| crystal | space group | system | theory | result |
|---|---|---|---|---|
| Ca4Ag4Ga | I4/mmm | - | PBEsol | volume 25 A^3/atom |
| NpB₂ | P6/mmm | - | the Hubbard-I limit (on PBEsol, with multiplets scaled as the lanthanides' are) | f-ion oxidation state (Hubbard-I) 4; energy cost of promoting an electron from the occupied bands into the f states within Hubbard-I 0.5 eV |
| KLaMg₄As₄ | C2/c | - | r²SCAN | magnetic moment 0.0 μ_B/atom |
| LaHfBO₅ | C2 | - | PBE | E_form -3.1 eV per atom |
| LiAuGeO₄ | C2/c | - | HSE06 | computed bandgap energy 2.9 eV |
| LaMnSiSb | I4/mmm | - | r²SCAN | volume 24 A^3/atom |
| TeO3 | R-3c | - | AFQMC on cohesion (against r²SCAN+rVV10) | cohesive energy correction ΔE_coh from AFQMC -0.23 eV per atom |
| Nb2S | P4/nmm | - | r²SCAN+rVV10 | E_form -0.8 eV per atom |
| NpRh₂Sn | Fm3̄m | compare: elements | LDA | V0 (LDA) 17.51 A^3/atom; LDA formation energy -0.182 eV per atom; highest LDA on-site magnetic moment 2.85 Bohr magnetons |
| Ag4VO4Cl | I-4 | - | r²SCAN+rVV10 | magnetic moment 0.0 μ_B/atom |
| CsNiCl3 | P63/mmc | - | r²SCAN | density ρ 3.68 g/cm³; energy relative to the most stable decomposition products -57 meV atom⁻¹; atomisation energy per atom 3.46 eV per atom |
| BeSiO₃ | C222₁ | - | HSE06 | computed bandgap energy 7.8 eV |
| Ra₂MgTeO₆ | R3̄m | - | G0W0 from r²SCAN (with r²SCAN's spin-orbit coupling added) | computed G0W0+SOC direct band gap 5.31 eV; lowest direct bandgap relative to the fundamental bandgap (one-shot GW with spin-orbit interaction) 0.00 eV |
| TiVI6 | Fdd2 | - | r²SCAN+rVV10 | density ρ 5.12 g/cm³; atomisation energy per atom 3.17 eV per atom |
| Mg(HSO₄)₂ | P2₁/c | - | r²SCAN | ε_elec from r2SCAN 2.29 |
| GaSiBr₃ | P2₁/m | gap: HSE06, wavelength: 589, thickness: 500 | r²SCAN+rVV10 with independent particles and HSE06's gap, at long wavelengths | long-wavelength refractive index (IPA) 2.11; zero-frequency birefringence at the independent-particle level 0.040 |